Calculated properties

formula & symmetry & case & functional & remark & substitution energy [eV] \\
\hline
CaIrAl4Si2 & P4/mmm & Ta substituting for Ca, 1 in 4 & WC & doubtful: it includes the strain energy of another functional's geometry & 4.03 \\
Sn$_{3}$Mg & I4/mmm & In atom occupying a Sn lattice site (In$_\text{Sn}$) (site 2 of 2), 1/24 substitution & HSE06 hybrid DFT & - & -0.24 \\
AlGa$_{6}$La & P4/mmm & Ni atom occupying an Al lattice site (Ni$_\text{Al}$), 1/4 substitution & r2SCAN meta-GGA & doubtful & -1.22 \\
Ta$_{2}$Zr$_{3}$C$_{5}$ & C2/m & W atom occupying a Ta lattice site (W$_\text{Ta}$), 1/6 substitution & PET-OMat-S (machine-learned potential) & - & 1.57 \\